DFT results

- Al7BN8 (Cm), Ir on B's site, an ordered alloy: DD-RSH-CAM distance between Ir and its nearest neighbor N in the +2 charge state 1.91 Å, Ir dopant offset from the lattice site at q = +2 0.28 Å, distance between Ir and its nearest neighbor N in the +1 charge state 1.99 Å, Ir dopant offset from the lattice site at q = +1 0.31 Å, distance between Ir and its nearest neighbor N in the 0 charge state 2.07 Å, Ir dopant offset from the lattice site at q = 0 0.29 Å